DFT results

formula  symmetry  case  method  remark  result  experiment
HfZr2C3  P-3m1  (10-10) surface, 5.7 Å film  HSE06  -  density of states within about 0.2 eV of the Fermi energy 0.281 states/eV per atom  -
iridium aluminum silicide (IrAl₆Si₂)  P-62m, No. 189  (10-10) facet, 5.8 Å thick film  LDA  doubtful: it includes the strain energy of another functional's geometry  surface energy σ 1.11 J/m2  -
YPd2Si  P63/mmc  (10-10) surface, 7.3 Å film  SCAN+rVV10  -  vacuum work function 3.73 eV  -
AA-stacked graphite (carbon)  -  sheet, layer count 1  N12-SX  -  theoretical band gap 0.00 eV  C (graphene): band gap = 0.0 eV (monolayer, large-area graphene, zero-gap)
Y-Pt-Ag compound Y₅Pt₂Ag  Fmmm, No. 69  aluminum-for-platinum substitution, substitution level 1/8  HSE06  -  density of states within about 0.4 eV of the Fermi energy 0.840 states/eV per atom  -
gallium aluminum arsenide (Ga₃Al₄As₇)  Imm2, No. 44  neutral aluminum-site vacancy (site 2 of 2), pure-element reservoirs, 28-atom supercell  r²SCAN  -  energy of formation 4.35 eV  -
calcium tantalum nitride (Ca₃TaN₃)  Cmcm, No. 63  (001) facet, 10.2 Å thick film  HISS  -  theoretical lowest direct band-gap energy E_dir 1.254 eV  -
Ca2LaAg2Ge2  R-3m  -  HSE06  -  theoretical band gap 0.00 eV  -
zirconium tantalum nitride (ZrTa₂N)  P4/nmm, No. 129  oxygen-for-nitrogen substitution, substitution level 1/8  MACE-MPA-0 (machine-learned potential)  -  substitutional energy -1.31 eV  -
γ-InSe  R3m  -  GW (G₀W₀@r²SCAN)  -  theoretical largest eigenvalue gap in the neighborhood of the Fermi level 1.359 eV; theoretical E_gap (HOMO-LUMO) 1.359 eV  band gap = 1.32 eV (rhombohedral, indirect)
digallium tritelluride  I4₁md, No. 109  phosphorus-for-tellurium substitution (2-fold site), substitution level 1/18  r²SCAN  doubtful  theoretical largest eigenvalue gap in the neighborhood of the Fermi level 0.609 eV  undoped Ga2Te3 (sphalerite type, F-43m): band gap = 1.1 eV
hafnium titanium germanide (HfTiGe₄)  C2/m, No. 12  -  PBEsol  -  Debye characteristic temperature from elastic data 379.9 K  -
Cu₂AsO₄  I4₁/amd, No. 141  -  r²SCAN+D3(BJ)-ATM  -  density of states within about 0.4 eV of the Fermi energy 0.296 states/eV per atom; spin polarization near the Fermi level -99.00 %; largest on-site spin moment 0.391 Bohr magnetons  -
scandium nitride (Sc₆N₅)  C2/m, No. 12  neutral nitrogen-site vacancy (site 3 of 3), supercell of 33 atoms  vdW-DF3-opt2  -  density of states within about 0.4 eV of the Fermi energy 0.301 states/eV per atom  -
RbICl  P-1  -  PBEsol  -  lattice parameter along the a axis 4.578 angstrom; unit-cell parameter b 4.601 angstrom; lattice constant c 11.60 angstrom  -
rubidium potassium mercury phosphide (Rb₂K₂HgP₂)  R-3m, No. 166  -  evGW0@r²SCAN  -  theoretical largest eigenvalue gap in the neighborhood of the Fermi level 1.895 eV; theoretical E_gap (HOMO-LUMO) 1.895 eV  -